1. monoclinic F6Li2Sn (C2/m): PBE average volume per atom 16.4 A^3/atom
2. triclinic Hf5O13Sc2 (P1): PBE average volume per atom 11.6 A^3/atom